| Compound | Space group | Method | Result |
|---|---|---|---|
| tetragonal ClH4NO2 | P-421m, tetragonal | r2SCAN+D4 | enthalpy of formation -0.38 eV/atom |
| CoMnSi2N4 | P2221 | r²SCAN | density 4.56 g/cc; E_coh per atom 5.43 eV/atom |